Calculated properties

1. Co5Ga4Mn in P4/mmm, No. 123, (110) face, 8.0 Å slab: r2SCAN+rVV10 (remark: doubtful) work function φ 4.8 eV